m-hafnium oxide, phosphorus-for-oxygen substitution (P_O), O site, CN = 3 (Hf), d_avg = 2.08 Å, M = 1 μB (q = 0), 0 μB (q = -1) by DFT (r2SCAN) (remark: one charge is never the lowest (negative U); the host also self-traps holes; such barriers missed their lab check, and real ones can be far lower) -> classical hole-capture energy barrier from the crossing of the configuration-coordinate curves, initial charge -1 0.94 eV, Marcus activation energy for hole capture by the defect in charge state -1 0.76 eV